{"formula": "monoclinic CsAsH4", "sg": "C2", "xc": "DD-r2SCANH", "calculated energy band gap [eV]": 3.40}
{"formula": "orthorhombic tungsten mononitride", "sg": "Pnma", "xc": "LDA", "calculated energy band gap [eV]": 0.00}
{"formula": "cubic Cs2TaBr6", "sg": "Fm-3m", "xc": "HSE06", "calculated energy band gap [eV]": 0.00}
{"formula": "rhombohedral potassium hexafluorophosphate", "sg": "R-3", "case": "applied [0001]–[11-20] shear of +3.6%", "xc": "GLLB-SC", "remark": "doubtful: the cell may not be fully relaxed", "calculated energy band gap [eV]": 12.98}